Computed values

Task: estimate the DFT-r2SCAN result for wurtzite Al0.75Sc0.25N with P on 8.33% of the anion sites (stress-free, one quasi-random Al36Sc12P4N44 cell) (remark: the same calculation in HSE06 missed its lab check).
Answer: theoretical band gap (counting any defect levels) 2.22 eV

Q: What does HSE06 on r2SCAN+rVV10 geometries give for HfO2 in the tetragonal P42/nmc phase with 6.25% cerium substitution on the cation sublattice (clamped to the polar phase's (001) plane at -1% biaxial strain, in its own lowest orientation, one quasi-random Hf30Ce2O64 cell) (remark: not checked against measurements)?
A: The theoretical band gap (counting any defect levels) is 4.29 eV.

Task: estimate the HSE06 on r2SCAN+rVV10 geometries result for wurtzite MgO with 4 Be for Mg in 16 formula units (one quasi-random cell, stress-free, space group P1) (remark: not checked against measurements; the wurtzite cell's phonons weren't tested).
Answer: theoretical band gap 5.64 eV

Task: estimate the r2SCAN+rVV10 result for orthorhombic ZrO2 (Pca21, No. 29) with 6.25% of its cations replaced by Y, one (001) cation plane being filled before the adjacent one is started, and 1.56% of its O sites left vacant to balance the charge (stress-free, Zr30Y2O63 cell) (remark: not checked against measurements).
Answer: theoretical band gap (counting any defect levels) 4.05 eV

Task: estimate the DFT-r2SCAN result for Sm-substituted m-phase HfO2 (P21/c) with a Sm cation fraction of 6.25% and a compensating O-vacancy fraction of 1.56% (stress-free, one quasi-random Hf30Sm2O63 cell) (remark: not checked against measurements; 4f levels left out).
Answer: theoretical band gap (counting any defect levels) 4.43 eV

Q: What does DFT-HSE06 give for monoclinic (P21/c) ZrO2 with Al on 6.25% of the cation sites, Sc on 6.25% of the cation sites and compensating vacancies on 3.12% of the O sites (stress-free, one quasi-random Zr28Al2Sc2O62 cell) (remark: not checked against measurements)?
A: The theoretical band gap (counting any defect levels) is 5.16 eV.

Q: What does HSE06 on r2SCAN+rVV10 geometries give for antipolar orthorhombic (Pbca) Hf0.5Zr0.5O2 doped with 6.25 cat.% Sb, charge-compensated by oxygen vacancies on 1.56% of the O sites (stress-free, one quasi-random Hf15Zr15Sb2O63 cell) (remark: not checked against measurements)?
A: The theoretical band gap (counting any defect levels) is 3.17 eV.

Q: What does HSE06 on r2SCAN+rVV10 geometries give for Hf0.5Zr0.5O2 in the polar orthorhombic Pca2_1 phase ((111) film at -3% biaxial strain, one quasi-random Hf16Zr16O64 cell, uniform polarization reversal with oxygen crossing the cation planes, through Pbcm)?
A: The theoretical band gap (at the transition state) is 5.50 eV.

Task: estimate the DFT-HSE06 result for Be-substituted m-phase Hf0.5Zr0.5O2 (P21/c) with a Be cation fraction of 9.38% and a compensating O-vacancy fraction of 4.69% (stress-free, one quasi-random Zr15Hf14Be3O61 cell) (remark: not checked against measurements).
Answer: theoretical band gap (counting any defect levels) 5.17 eV

Task: estimate the HSE06 on r2SCAN+rVV10 geometries result for the 180° DW on (31-40) in wurtzite-type CuBr (an IDB* with a kink every 3½ cells, whose step moves those kinks, at -3% biaxial strain across the polar axis) (remark: not checked against measurements; small changes of the gap are unreliable).
Answer: theoretical band gap (of a single domain, on the supercell's k-mesh) 2.21 eV, theoretical band gap (with the walls, on the supercell's k-mesh) 1.91 eV, E_VBM − E_VBM(single domain) 0.05 eV and conduction-band edge shift relative to a single domain -0.25 eV

Q: What does HSE06 on r2SCAN+rVV10 geometries give for polar orthorhombic (Pca21) Hf0.5Zr0.5O2 with Ce on 6.25% of the cation sites ((001) film at +1% biaxial strain, one quasi-random Hf15Zr15Ce2O64 cell, uniform polarization reversal with oxygen crossing the cation planes, through Pbcm)?
A: The theoretical band gap (at the transition state) is 3.85 eV.

Task: estimate the r2SCAN+rVV10 result for antipolar orthorhombic (Pbca) Hf0.5Zr0.5O2 doped with 6.25 cat.% Gd, charge-compensated by oxygen vacancies on 1.56% of the O sites (clamped to the polar phase's (001) plane at -2% biaxial strain, in its own lowest orientation, one quasi-random Hf15Zr15Gd2O63 cell) (remark: not checked against measurements; 4f levels left out).
Answer: theoretical band gap (counting any defect levels) 3.95 eV

Q: What does DFT-HSE06 give for the tetragonal P42/nmc phase of ZrO2 with Al (3.12% of cation sites) and Gd (3.12% of cation sites), charge-balanced by vacancies on 1.56% of the O sublattice (stress-free, one quasi-random Zr30AlGdO63 cell) (remark: not checked against measurements; 4f levels left out)?
A: The theoretical band gap (counting any defect levels) is 5.58 eV.

Q: What does HSE06 on r2SCAN+rVV10 geometries give for orthorhombic antipolar Hf0.5Zr0.5O2 (space group No. 61, Pbca) containing germanium on 3.12% of its cation sites (stress-free, one quasi-random Zr16Hf15GeO64 cell) (remark: not checked against measurements)?
A: The theoretical band gap (counting any defect levels) is 5.14 eV.

Q: What does DFT-r2SCAN give for wurtzite AlN with Lu on 8.33% of the cation sites ((0001) film at 0% biaxial strain, one quasi-random Al44Lu4N48 cell) (remark: the same calculation in HSE06 missed its lab check)?
A: The theoretical band gap (counting any defect levels) is 4.42 eV.

Q: What does r2SCAN+rVV10 give for a parallel bilayer of H-MoTe2 in AbA BcB stacking (under a vertical pressure of 4 GPa, sites lettered from the bottom, anions in capitals) (remark: not checked against measurements)?
A: The theoretical band gap is 0.68 eV.